crystal	symmetry	case	method	result
NiSiO₃	No. 15	-	r2SCAN+U	percentage lattice strain Δa/a at 1% volume dilatation 0.18; per cent change in b-axis length for a unit-cell volume change of 1 per cent 0.46; percentage change in lattice constant c for a volume change of 1% 0.36
RbHoS2	R-3m	at 600 K	r2SCAN+rVV10	a-axis lattice thermal conductivity of a single 100 nm grain 2.1 W/(m K); b-axis lattice thermal conductivity of a single 100 nm grain 2.1 W/(m K); grain-interior phonon thermal conductivity parallel to c at 100 nm grain size 1.1 W/(m K)
Cu2InO4	I41/a	-	r²SCAN	lattice vibrational free energy at 50 K 65 meV atom⁻¹; lattice vibrational free energy at 100 K 64 meV atom⁻¹; lattice vibrational free energy at 200 K 55 meV atom⁻¹; lattice vibrational free energy at 298 K 39 meV atom⁻¹; lattice vibrational free energy at 600 K -46 meV atom⁻¹; lattice vibrational free energy at 1000 K -215 meV atom⁻¹
Ba3Si2B6O16	P-1	at 600 K	r²SCAN	median speed of the phonons responsible for heat conduction along the easiest heat-flow direction 2.0 km/s; median lifetime of phonons carrying heat along the best-conducting direction 2.4 ps